Calculated properties

the gas-phase dissociative electron attachment e⁻ + EtNH2 → NH2CH2CH2 + H⁻ (parent molecule: ethylamine) was studied in ωB97M-V//ωB97X-D3(BJ) (remark: not checked against measurements), where its minimum energy thermochemically required for the reaction at 0 K equals 3.54 eV.

the gas-phase dissociative electron attachment e⁻ + In(MeCp)Me → In(MeCp)⁻ + CH3 was studied in r²SCAN-D4//ωB97X-D3(BJ) (remark: not checked against measurements), where its minimum energy thermochemically required for the reaction at 0 K equals 0.32 eV.

Within PBE0-D3(BJ)//ωB97X-D3(BJ), the electron-induced heterolysis GeCl(OH)3 → GeCl(OH)2⁺ + OH⁻ in the gas phase (remark: not checked against measurements) is found to have a minimum energy thermochemically required for the reaction at 0 K of 10.61 eV.

the gas-phase DEA reaction HfH3 + e⁻ → HfH2⁻ + H was studied in r²SCAN-D4//ωB97X-D3(BJ) (remark: not checked against measurements), where its minimum energy thermochemically required for the reaction at 0 K equals 2.57 eV.

the gas-phase dissociative electron attachment e⁻ + La(SiH3)3 → La(SiH3)2⁻ (rearranged) + SiH3 was studied in B2GP-PLYP-D3(BJ)//ωB97X-D3(BJ) (remark: not checked against measurements), where its minimum energy thermochemically required for the reaction at 0 K equals 0.74 eV.

the dissociative (e,2e) reaction of gas-phase TiOF leading to neutral TiO and the F⁺ ion was studied in ωB97M-V//ωB97X-D3(BJ) (remark: not checked against measurements), where its minimum energy thermochemically required for the reaction at 0 K equals 23.37 eV.

the gas-phase dissociative electron attachment e⁻ + CuCp(OH) → CuCp⁻ + OH was studied in r²SCAN-D4//ωB97X-D3(BJ) (remark: not checked against measurements; the double hybrid and the other functionals disagree; a structure keeps a stray imaginary mode), where its minimum energy thermochemically required for the reaction at 0 K equals 2.36 eV.

the gas-phase dissociative ionization e⁻ + SiH2(NCMe) → SiH2 + MeCN⁺ + 2 e⁻ (NCMe: acetonitrile) was studied in PBE0-D3(BJ)//ωB97X-D3(BJ) (remark: not checked against measurements), where its minimum energy thermochemically required for the reaction at 0 K equals 12.86 eV.

Within B2GP-PLYP-D3(BJ)//ωB97X-D3(BJ), the gas-phase ion-pair formation e⁻ + Nb(NtBu)Br3 → Nb(NtBu)Br2⁺ + Br⁻ + e⁻ (remark: not checked against measurements) is found to have a minimum energy thermochemically required for the reaction at 0 K of 8.17 eV.

the gas-phase dissociative ionization e⁻ + AlMe(OMe) → AlMe⁺ + OCH3 + 2 e⁻ was studied in B2GP-PLYP-D3(BJ)//ωB97X-D3(BJ) (remark: not checked against measurements), where its minimum energy thermochemically required for the reaction at 0 K equals 11.11 eV.

Within PBE0-D3(BJ)//ωB97X-D3(BJ), the gas-phase electron-impact dissociative ionization e + ReBr3 → ReBr2⁺ + Br + 2e (remark: not checked against measurements) is found to have a minimum energy thermochemically required for the reaction at 0 K of 11.41 eV.

the gas-phase dissociative ionization e⁻ + SiCl(OH)2 → SiCl(OH)⁺ + OH + 2 e⁻ was studied in PBE0-D3(BJ)//ωB97X-D3(BJ) (remark: not checked against measurements), where its minimum energy thermochemically required for the reaction at 0 K equals 12.74 eV.